Calculated properties

- SrBiGaO5 (C2/c): DFT (r2SCAN) average QTAIM charge of Sr 1.67 e, average QTAIM charge of Bi 2.66 e, average QTAIM charge of Ga 1.93 e, average QTAIM charge of O -1.25 e
- 2H-silver iron oxide (P6<sub>3</sub>/mmc): r2SCAN+U average QTAIM charge of Ag 0.53 e, average QTAIM charge of Fe 1.92 e, average QTAIM charge of O -1.23 e
- BaCaAu2Sn2 (P-3m1): DFT (r2SCAN) average QTAIM charge of Ba 1.31 e, average QTAIM charge of Ca 1.38 e, average QTAIM charge of Au -1.18 e, average QTAIM charge of Sn -0.17 e
- tetragonal ZrTi<sub>2</sub>Cu (P4/mmm): DFT (r2SCAN) average QTAIM charge of Zr 0.13 e, average QTAIM charge of Ti 0.67 e, average QTAIM charge of Cu -1.32 e
- orthorhombic Y<sub>2</sub>Ru<sub>5</sub>Zn<sub>5</sub> (Pmmm): DFT (r2SCAN) average QTAIM charge of Y 1.77 e, average QTAIM charge of Ru -0.66 e, average QTAIM charge of Zn -0.05 e
- tetragonal MgPd<sub>4</sub>PtSb (P4/mmm): DFT (r2SCAN) average QTAIM charge of Mg 1.63 e, average QTAIM charge of Pd -0.36 e, average QTAIM charge of Pt -0.85 e, average QTAIM charge of Sb 0.64 e
- monoclinic YPd<sub>8</sub>In<sub>2</sub> (C2/m): DFT (r2SCAN) average QTAIM charge of Y 1.75 e, average QTAIM charge of Pd -0.40 e, average QTAIM charge of In 0.74 e
- trigonal Ti<sub>9</sub>C<sub>4</sub>O<sub>2</sub> (P-3c1): DFT (r2SCAN) average QTAIM charge of Ti 1.31 e, average QTAIM charge of C -2.20 e, average QTAIM charge of O -1.49 e